Calculated properties

| Compound | Space group | Case | Method | Remark | top zone-centre optical mode [cm⁻¹] |
|---|---|---|---|---|---|
| ZnAsS₃ | C2/m | (001) plane strained biaxially by +1% | rVV10 | without LO-TO splitting | 376 |
| Mg-Sc-Al compound Mg₂ScAl | P4/mmm | - | DFT (r2SCAN) | without LO-TO splitting | 295 |